Calculated properties

tetragonal Y5NiAu4 (P4/mmm, no. 123), (101) slab, 6.9 Å thick layer; HISS; calculated energy gap: 0.00 eV
cubic LaScGa2 (Fm-3m, no. 225), (110) slab, 12.5 Å thick layer; PBEsol; E_surf: 1.10 J/m²
rhombohedral MgCd2Zn4Te7 (R3m, no. 160), neutral magnesium antisite on the zinc site (Mg_Zn) (site 1 of 4), cell size N_atoms = 42; HSE06; calculated max. energy gap near EF: 1.807 eV; calculated energy separation between the highest filled and lowest empty states: 1.807 eV
monoclinic BaC2 (C2/c, no. 15), (010) slab, 7.1 Å thick layer; PBEsol (remark: doubtful: the cells may differ in a second way, such as a distortion that only some of them made, so their differences needn't come from the stated change); VBM depth below vacuum: 3.89 eV
rhombohedral Cs3Rb2AuSb2 (R-3m, no. 166); PET-OMAD-S (machine-learned potential); B0: 15 GPa
Ti2Pd3 (Cmcm), (100) surface, 14.1 Å film; vdW-DF2 (remark: doubtful: it includes the strain energy of another functional's geometry); E_surf: 1.12 J/m²
Co3GaAl3 (R-3m), neutral Al-on-Ga antisite, 28-atom cell, from the pure elements; optB88-vdW (remark: doubtful: it includes the strain energy of another functional's geometry); E_f: -0.52 eV
trigonal Nb2MoSe4Te2 (P3m1, no. 156), tantalum at the niobium position (Ta_Nb) (site 2 of 2), 25% Ta-doped; rVV10; spin polarization near EF: -3.70 %